We ran r²SCAN on BaMg2Si2 [I4/mmm] and found that its average interband contribution to Im(ε) in the 800–2500 nm range is 11.
When TiMo2 [I4/mmm] is calculated with r²SCAN, the CIE 1976 lightness is 82, the a* value is 1, the CIE b* is -1 and the C* value in CIELAB color space is 1.
We ran r2SCAN+rVV10 on C14H12N4O5 [P-1] and found that its energy separation between the two highest valence bands is 0.06 eV.
When HfZr2Se4 [C2/m] is calculated with r²SCAN (remark: metallic, and in good metals electrons carry most of the heat), the K/μ is 1.90, the longitudinal sound velocity vL is 4.36 km s⁻¹, the vt is 2.43 km s⁻¹, the average elastic wave velocity vm is 2.70 km s⁻¹, the Debye temperature θD is 285 K and the κ_min is 0.64 W/m-K.
We ran r2SCAN+U on Mn4Si4O13 [P1] and found that its average QTAIM atomic volume of Mn is 10.2 Å3, its average QTAIM atomic volume of Si is 2.8 Å3 and its average QTAIM atomic volume of O is 15.7 Å3.
We ran r²SCAN on Ca2Pt3Zn [R-3m] and found that its elastic tensor component C11 is 220 GPa, its elastic tensor component C12 is 80.6 GPa, its elastic tensor component C13 is 78.3 GPa, its elastic tensor component C33 is 201 GPa, its elastic tensor component C44 is 37.2 GPa and its elastic tensor component C14 is 8.4 GPa.
We ran r²SCAN on Ca2Yb(BO3)2 [C2/m] and found that its mean atomic volume is 12 Å3/atom.
When WPdAu [P4/nmm] is calculated with r²SCAN, the E_f is 0.0 eV per atom.
When Cr4SnGeC2 [P-6m2] is calculated with r²SCAN, the DOS at the Fermi level is 0.49 per eV per atom.
When ScPd2ZnGa2 [P-3m1] is calculated with r²SCAN, the interband contribution to ε2 at 3 eV is 9.1 and the interband contribution to ε2 at 5 eV is 6.2.
When HgC3NH4Cl2 [P-1] is calculated with r2SCAN+rVV10, the bulk modulus B is 14 GPa.
When Pd12Pt5Ag [C2/m] is calculated with r²SCAN, the average QTAIM charge of Pd is 0.06 e, the average QTAIM charge of Pt is -0.18 e and the average QTAIM charge of Ag is 0.18 e.
When KLi2UCl6 [C2/c] is calculated with r2SCAN+U, the n(K 3p) per atom summed over filled states is 6.0, the normalized first moment of the occupied K 3p projected density of states about the VBM is -14.05 eV, the n(U 6d) per atom summed over filled states is 1.6, the n(U 5f) per atom summed over filled states is 3.2, the normalized first moment of the occupied U 5f projected density of states about the VBM is -0.08 eV and the n(Cl 3p) per atom summed over filled states is 5.6.
We ran r²SCAN on Mg4Pt15Al [P4/mmm] and found that its width of the hyperbolic frequency range is 0.00 eV and its average interband contribution to Im(ε) in the 800–2500 nm range is 34.
We ran r²SCAN on YScRhIr [F-43m] and found that its E_f is -1.0 eV per atom.
When Ca3P2 [P-3m1] is calculated with r2SCAN+rVV10 shifted to the HSE06 gap, the RI (long-wavelength limit) is 2.62, the ε∞ is 6.88, the n at 589 nm is 3.01, the birefringence Δn at long wavelengths is 0.035, the refractive-index anisotropy at 589 nm is 0.057 and the E_onset (direct absorption, α = 1/μm) is 2.66 eV.